First-principles data

Crystal; Case; Theory; Mass-weighted displacement ΔQ between the charge states (-1/-2) [amu^½ Å]; Largest displacement of an atom between the charge states (-1/-2) [Å]
baddeleyite-type HfO₂; Si replacing Hf (Si_{Hf}), net spin 1 μB at charge -1 and 0 μB at charge -2; DD-r2SCAN; 1.97; 0.13